DFT results

When V2InC (P63/mmc) (+3% uniaxial strain along [1-100], other dimensions held) is calculated with MACE-MPA-0 (machine-learned potential), the ΔE vs. the undeformed cell is 9.558 meV/atom and the applied uniaxial stress (σ > 0 for tension) is 7.334 GPa.
We ran PET-OMat-S (machine-learned potential) on YLuSi2O7 (C2/m) (-1% biaxial strain in the (100) plane) and found that its ΔE vs. the undeformed cell is 1.728 meV/atom and its ⟨σ$_{∥}$⟩ (tension positive) is -2.137 GPa.